First-principles data

- an O vacancy holding one H in amorphous InGaZnO4 (cooled at 270 K/ps), charge -1, with H bonded to Zn at 1.60 Å, Zn at 1.76 Å, and 2.64 Å from the nearest O: r2SCAN meta-GGA (remark: a learned potential made the glass; this method's wavenumbers just missed their lab check) highest-frequency H vibrational mode (harmonic) 1583 cm-1, q_Bader(H) -0.45 e
- monoclinic HfO₂ [P2₁/c, no. 14], nitrogen–nitrogen defect pair (N(O)–N(O)), charge -1, spin 1/2, on the O site with 4 Hf at a mean 2.20 Å and the O site with 4 Hf at a mean 2.20 Å, about Ci symmetry, nucleus: O with 4 Hf at 2.14 to 2.26 Å, 2.78 Å from the atom with the most spin, mean of 2 alike: r²SCAN on HSE06 geometries (remark: this charge is never the stable one) N↑ − N↓ in the atom's Voronoi cell 0.017 electrons
- silicon (100) surface (2×1) whose dimers each carry one hydrogen atom and one NH₂ group, with all the groups on the same side of the row, F atom (bonded to Si of the surface; one of 2 alike) of reacted F2 (split into 2 × F (on Si)), areal coverage of 0.85 per square nanometer: HSE06 ΔSCF on r²SCAN+rVV10 geometries (remark: not checked against measurements; other products may be lower) F 1s binding energy shift relative to F bonded to F in gas-phase F₂ -6.89 eV
- Al₃Nb [I4/mmm, no. 139], randomly distributed O interstitials, D0₂₂ structure, 6.2 defects per 100 lattice sites, static lattice, directionally averaged: r²SCAN + Kubo-Greenwood on PBEsol geometries (remark: not checked against measurements; the extrapolation to zero broadening is over 20% unsure; the cells have too few levels near the Fermi level for a sure extrapolation; the true value may be far higher, owing to localization; the host has few or slow carriers, so it may be off severalfold) residual resistivity ρ0 543 μΩ cm, specific residual resistivity of the defects ρ0/c 87 μΩ cm per % of sites
- amorphous In-Ga-Zn oxide (In:Ga:Zn = 1:1:2), O atom (bonded to 1 Ga and 2 Zn; 2.88 Å from the defect) at an O vacancy holding one H (charge +1; as H on metal; the missing O was bonded to 1 In, 1 Ga and 2 Zn; nearest metals Zn at 1.9 Å, Ga at 1.9 Å, In at 2.2 Å, Zn at 2.4 Å and In at 3.4 Å): LAK on r²SCAN geometries (remark: such values missed their lab check; a learned potential made the glass) NQCC C_Q for ¹⁷O 4.38 MHz
- bare rutile TiO2(110), ordered monolayer of the phosphonic acid C8H19O3P (R-PO(OH)2 → RPO3H* + H*, R = octyl, H* on a surface anion), surface density 3.49 molecules per nm², 2 in each cell: rev-vdW-DF2 (remark: sensitive to the slab's thickness; protons moved, so the layer isn't quite the equation's product) number of gauche defects in the chains 0 per cell, average number of bonds to the surface 1.5 per molecule, average O–Ti bond length (molecule–surface) 2.08 Å
- Ge, divacancy (V(Ge)–V(Ge)), at the measured lattice, charge -2, spin 1, about C2h symmetry, nucleus: Ge with 4 Ge at 2.45 to 2.52 Å, 2.52 Å from the atom with the most spin, mean of 4 alike: r²SCAN on HSE06 geometries (remark: the ground state is unsure; probably depends on the cell's size) N↑ − N↓ in the atom's Voronoi cell 0.041 electrons
- step Si₃H₈* + Br* → SiH₃SiH₂SiH₂* + HBr* on Mo₅Si₃(110) with Si termination: harmonic transition-state theory on RPBE//rev-vdW-DF2 (remark: a bond is so stretched that an adsorbate may be little more than its pieces; only an estimate, as no saddle converged; a reactant or product has no intact minimum) log10(k_rev/s⁻¹) at 300 °C, per site at unit coverages 13.1